A Se_N center (site 7 of 8) in ordered Ge0.5Si2.5N4 (space group Pm) (1/16 substitution) was studied in LDA (remark: doubtful: it includes the strain energy of another functional's geometry), where its ΔE_sub equals 6.28 eV.
A Se_P center in BaMn2P2 (space group I4/mmm) (1/10 substitution) was studied in r2SCAN (remark: doubtful: it includes the strain energy of another functional's geometry), where its ΔE_sub equals 0.25 eV.